DFT results

tetragonal Al₄Ni₃Ru (110) surface (No. 123), film thickness 8.3 Å by PBEsol → density of states within about 0.2 eV of the Fermi level 0.546 states/eV per atom
tetragonal Al₃Zn (110) surface (No. 123), film thickness 6.0 Å by WC → density of states within about 0.2 eV of the Fermi level 0.509 states/eV per atom